DFT results

- Pt$_{2}$Pd$_{3}$Ge$_{2}$Sn$_{3}$ (space group P3m1, no. 156): PET-OMat-S (machine-learned potential) V/N 20.8 Å^3/atom